First-principles data

Co2SbAsS2 in P21 by PET-MAD-S 1.6 (machine-learned potential) → cell volume per atom 15.6 Å3/atom